MS-PBEl predicts that Cu₄In₃Sn [Pmm2, #25] has a density of states within about 0.4 eV of the Fermi energy of 0.312 states/eV per atom.

HSE06 gives Sb replacing Si (SbSi) in TiRuSi [Pnma, #62] (with 12.5% antimony) a density of states within about 0.4 eV of the Fermi energy of 0.276 states/eV per atom.

HSE06 gives a neutral Se vacancy (VSe) (site 4 of 4) in NaTi₅Se₈ [C2/m, #12] (periodic cell with 28 atoms) a density of states within about 0.4 eV of the Fermi energy of 0.436 states/eV per atom.

OFR2 predicts that Ge replacing Si (GeSi) in Sc₃Zn₄Si₂ [P31m, #157] (1 out of 6) has a density of states within about 0.4 eV of the Fermi energy of 0.372 states/eV per atom.